Crystal, Symmetry, Method, Remark, Result
Bi10 Ca2 O17, "P1, #1", r²SCAN and r²SCAN+rVV10, signs depend on the cell's orientation, ionic contribution to the Pockels coefficient r11 2.52 pm/V; ionic contribution to the Pockels coefficient r32 -1.98 pm/V; ionic contribution to the Pockels coefficient r52 -1.83 pm/V; ionic contribution to the Pockels coefficient r62 1.13 pm/V; ionic contribution to the Pockels coefficient r31 0.76 pm/V; ionic contribution to the Pockels coefficient r63 -0.80 pm/V
Ge3 O9 Ta1 Tl1, "P-6c2, #188", r²SCAN, signs depend on the cell's orientation, ionic contribution to the Pockels coefficient r22 -5.19 pm/V
K3 Li1 Na2 O6 Te1, "Cc, #9", r²SCAN, signs depend on the cell's orientation, ionic contribution to the Pockels coefficient r53 -0.77 pm/V; ionic contribution to the Pockels coefficient r11 -0.41 pm/V; ionic contribution to the Pockels coefficient r31 -0.39 pm/V; ionic contribution to the Pockels coefficient r51 0.34 pm/V; ionic contribution to the Pockels coefficient r42 0.36 pm/V; ionic contribution to the Pockels coefficient r21 -0.13 pm/V
F3 I1 Sn2, "C2221, #20", r²SCAN, signs depend on the cell's orientation, ionic contribution to the Pockels coefficient r41 -2.89 pm/V; ionic contribution to the Pockels coefficient r52 -0.80 pm/V; ionic contribution to the Pockels coefficient r63 0.09 pm/V